Simulation summary

Within HSE06+SOC, a SiGe (Ge content 90.625%)/SiGe (Ge content 59.375%) heterostructure, strained to Si₀.₃₇₅Ge₀.₆₂₅ (001) is found to have an electron barrier from the first layer into the second of -0.185 eV, a hole barrier from the first layer into the second of 0.315 eV, a calculated first layer's gap of 0.802 eV and a calculated second layer's gap of 0.931 eV.

Within r²SCAN+rVV10, the cubic InTe(111)/cubic CdF₂(111) interface is found to have a shortest distance across of 2.19 Å and an interface dipole of -0.351 eV.

PbTiO3/NaTa0.25Sb0.75O3 on CaTiO3(001) was studied in a dielectric-dependent hybrid+SOC (remark: this method failed a lab check: barrier for electrons), where its electron barrier from the first layer into the second equals 0.387 eV.

the trigonal PtSe₂(0001)/cubic Sc₂O₃(110) interface was studied in r²SCAN+rVV10 (remark: this method failed a lab check: work of separation), where its work of separation equals 0.464 J/m².

Within r2SCAN, hexagonal ZrTi₂W₂AlC₄ [P6₃/mmc] is found to have a shear modulus of 156 GPa and a Young's modulus of 384 GPa.

a film of SiO₂(001) [P4₁2₁2] on rhombohedral AlF₃(011̄2) was studied in r²SCAN+rVV10 with HSE06 band edges, where its valence offset (film less substrate) equals 2.02 eV and its conduction offset (film less substrate) equals -1.17 eV.

P63mc GaN(0001)A on 6H SiC(0001)B, fit 4 was studied in r²SCAN+rVV10, where its work of separation equals 7.22 J/m² and its shortest distance across equals 1.88 Å.

Within r²SCAN with hybrid band edges, a-Si₀.₈La₀.₂O₁.₃₈N₀.₃₅ on 4H-SiC (remark: a learned potential made the glass; this method failed a lab check: barrier for electrons) is found to have an electron barrier of 2.15 eV.

Within r²SCAN+rVV10 with HSE06 band edges, a film of cubic NaCl(100) on cubic LaAlO₃(100), fit 2 is found to have a valence offset (film less substrate) of -0.415 eV and a conduction offset (film less substrate) of 1.40 eV.

Within r2SCAN, hexagonal Sc₂B₂O [P6₃/mmc] is found to have a net magnetic moment of 0.00 μB per atom.

Within r²SCAN+rVV10 with HSE06 band edges, a film of tetragonal Ba₂ZrS₄(001) on rhombohedral NaLuS₂(101̄4) is found to have a valence offset (film less substrate) of -0.0834 eV and a conduction offset (film less substrate) of -1.97 eV.

Within r2SCAN, the (112) surface plane of tetragonal NaSr₂CuTi₂Ta₂O₁₂ [P4₂/n] is found to have a surface energy of 1.23 J/m².